DFT results

## IrSc4Ge8 (space group Pmm2, no. 25)
r2SCAN meta-GGA results
states at Fermi level with spin-orbit coupling: 0.36 per eV per atom

## Sn7Rh2Y3 (space group Cmmm, no. 65)
r2SCAN meta-GGA results
reflectance (450 nm): 54 %
reflectance (550 nm): 57 %
reflectance (633 nm): 56 %
reflectance (650 nm): 56 %

## AgMgDy (space group P-62m, no. 189)
r2SCAN meta-GGA results
interband ε2 (0.5 eV): 108
interband ε2 (0.75 eV): 51
interband ε2 (1 eV): 29
interband ε2 (1.25 eV): 20
interband ε2 (1.5 eV): 20
interband ε2 (2 eV): 16

## Nb4CAs2 (space group Pbam)
r2SCAN meta-GGA results
unscreened plasma energy of free electrons: 3.64 eV
least unscreened plasma energy over polarisations: 2.86 eV
lowest plasmon: 20.98 eV
sunlight absorbed by an opaque piece: 43 %
daylight through a 10 nm film: 21 %
width of hyperbolic range: 0.00 eV

## RhNiCr2 (space group P4/mmm, no. 123)
r2SCAN meta-GGA results
states at the Fermi level: 0.86 per eV per atom

## Sc4CO2N (space group I4/mmm, no. 139)
r2SCAN meta-GGA results
elastic constant (C11): 392 GPa
elastic constant (C12): 93.4 GPa
elastic constant (C13): 88.1 GPa
elastic constant (C33): 426 GPa
elastic constant (C44): 150 GPa
elastic constant (C66): 146 GPa

## K2SeBr2Cl4 (space group I4/mmm)
r2SCAN+rVV10 shifted to the HSE06 gap results
refractive index at long wavelengths: 2.19
electronic permittivity: 4.79
refractive index at 589 nm: 2.39
birefringence at long wavelengths: 0.203
birefringence at 589 nm: 0.331
onset of direct absorption at 1 per μm: 3.04 eV

## GaRb3F6 (space group P-1, no. 2)
r2SCAN meta-GGA results
distance to the next valence band: 0.00 eV

## B2 TiOs (space group Pm-3m)
r2SCAN meta-GGA results
electrons per atom (filled shells, Ti 3d): 2.8
band centre from the Fermi level (filled shells, Ti 3d): -2.87 eV
electrons per atom (filled shells, Os 5d): 7.0
band centre from the Fermi level (filled shells, Os 5d): -3.12 eV

## Na3Cd2PtO6 (space group C2/m)
r2SCAN meta-GGA results
field gradient Vzz (Cd): 6.70 ×10²¹ V/m²
field gradient's asymmetry (Cd): 0.26

## Nd2PrCe3N6 (space group C2/m, no. 12)
r2SCAN meta-GGA results
energy of formation: -1.65 eV/atom

## Cr7Ta6 (space group R-3m, no. 166)
r2SCAN meta-GGA results
plasma frequency: 2.94 eV
rms Fermi velocity: 2.50 ×10⁵ m/s
resistivity times mean free path: 16.0 ×10⁻¹⁶ Ω m²
lowest plasma frequency: 2.33 eV
highest plasma frequency: 3.20 eV
resistivity times mean free path along best axis: 14.0 ×10⁻¹⁶ Ω m²